| crystal | system | functional | remark | core-level Mg 2p3/2 binding-energy shift (relative to Mg bonded to 10 C in gaseous MgCp2) [eV] | initial-state part of the Mg 2p3/2 shift (relative to Mg bonded to 10 C in gaseous MgCp2) [eV] | final-state (screening) part of the Mg 2p3/2 shift (relative to Mg bonded to 10 C in gaseous MgCp2) [eV] |
|---|---|---|---|---|---|---|
| hydroxylated MgO(111) substrate with 13.1 × 10¹⁴ bridging OH groups/cm² | Mg atom (in C5H5Mg; bonded to 5 C, and to 3 O of the surface) of the adsorbed product of the step O-H* + MgCp2 → O-Mg(C5H5)* + CpH, coverage 1.09 per nm² | r2SCAN ΔSCF on r2SCAN+rVV10 geometries | not checked against measurements; the product may have lower forms | -3.95 | -3.32 | -0.63 |